{"compound": "Li2SrGeS4", "space_group": "#121", "system": "Sr_Li", "method": "r²SCAN with HSE06 band edges", "number of unpaired spins in charge state +1": 0.00, "number of unpaired spins in charge state 0": 1, "number of unpaired spins in charge state -1": 0.00}
{"compound": "pyrite-type ruthenium disulfide", "system": "As_S, in the growth regime where the defect forms most readily", "method": "r²SCAN with HSE06 band edges", "remark": "further charges may be stable", "defect formation energy E^f for a mid-gap Fermi level [eV]": 1.18}
{"compound": "MnAsS", "space_group": "Pmn21", "system": "(110) surface, ending in AsS over Mn", "method": "r²SCAN", "isotropic surface stress f (tensile positive) [N/m]": 1.3}
{"compound": "ordered AlSb0.125As0.875", "space_group": "#216", "system": "Tb_Al, Wyckoff position 16e (0.62, 0.62, 0.62), at the chemical potential limit most favorable to the defect", "method": "r²SCAN with HSE06 band edges", "defect formation energy E^f for a mid-gap Fermi level [eV]": 1.80}
{"compound": "Bi3B5O12", "space_group": "#62", "system": "Cl_O, 4c site (0.34, 0.25, 0.15)", "method": "DD-RSH-CAM", "trap level E_t − E_v (1+/1-) [eV]": 4.65, "trap depth E_c − E_t (1+/1-) [eV]": 1.26}
{"compound": "Nb2PdS6", "space_group": "#12", "system": "dilute Cr impurity", "method": "r²SCAN+rVV10", "remark": "it replaces Pd; with a chemical potential of -0.91 eV for the replaced atom", "ΔH_sol (elemental solute reference) [eV]": -1.37}
{"compound": "Sr2MgMoO6 (strontium magnesium molybdate)", "space_group": "#87", "system": "V_Mo, in the growth regime where the defect forms most readily", "method": "r²SCAN with HSE06 band edges", "remark": "further charges may be stable", "charge-state +4 formation energy (E_F at the VB maximum) [eV]": 1.50, "charge-state +3 formation energy (E_F at the VB maximum) [eV]": 2.04, "charge-state +2 formation energy (E_F at the VB maximum) [eV]": 3.10, "charge-state +1 formation energy (E_F at the VB maximum) [eV]": 5.34, "charge-state 0 formation energy (E_F at the VB maximum) [eV]": 7.57, "charge-state -1 formation energy (E_F at the VB maximum) [eV]": 9.45}
{"compound": "GeSeS", "space_group": "P21/c", "system": "Sb on Ge's site, in the growth that favours it most", "method": "r²SCAN+rVV10 with HSE06 band edges", "defect formation energy E^f for a mid-gap Fermi level [eV]": 1.14}
{"compound": "CaZnSbF (101) surface", "space_group": "#129", "system": "Sb-terminated, with ZnF beneath", "method": "r²SCAN", "calculated E_gap at the surface [eV]": 0.14}
{"compound": "PtO2N2", "space_group": "#166", "system": "V_O", "method": "r²SCAN+rVV10 with HSE06 band edges", "no-phonon line energy for hole trapping by the defect in charge state -1 [eV]": 2.33, "Franck-Condon shift d_FC for capture of a hole by a center of charge -1 [eV]": 0.36, "⟨ħω⟩ (h⁺ capture, initial q = -1) [meV]": 44, "lower-bound estimate of the Huang–Rhys parameter S for hole trapping in charge state -1": 8.1, "classical hole capture barrier from the configuration coordinate diagram (initial charge -1) [eV]": 2.68, "PL band maximum ħω_max for radiative capture of a VBM hole in charge state -1 [eV]": 1.97}
{"compound": "wurtzite ZnS", "space_group": "P63mc", "system": "interstitial H", "method": "r²SCAN with HSE06 band edges", "ZPL (e⁻ capture at q = 0) [eV]": 1.72, "reorganisation energy λ for electron capture by a centre of charge 0 [eV]": 1.02, "average vibrational quantum for electron capture by a centre of charge 0 [meV]": 23, "lower bound on the HR factor for electron capture at charge 0": 43.5, "classical barrier for nonradiative electron capture in the 0 charge state [eV]": 0.12, "photoluminescence peak energy for radiative recombination of a conduction-band electron with the defect in charge state 0 [eV]": 0.71}
{"compound": "c-silicon", "system": "Al_Si–Fe_i complex", "method": "HSE06", "binding energy for (Al_Si-Fe_i)• from Al_Si′ + Fe_i• + h⁺ (positive = bound) [eV]": 0.83, "binding energy for (Al_Si-Fe_i)× from Al_Si′ + Fe_i• (positive = bound) [eV]": 0.66}